Q: What does DFT (PBE) give for InScN<sub>2</sub> (P-4m2)?
A: The computed band gap E<sub>g</sub> is 1.20 eV.

Q: What does PBE+D4 give for In<sub>2</sub>TeSe (Cm) (-1.6% uniaxial strain parallel to [100])?
A: The ΔE vs. the undeformed cell is 1.241 meV atom⁻¹ and the uniaxial stress σ (positive in tension) is -0.769 GPa.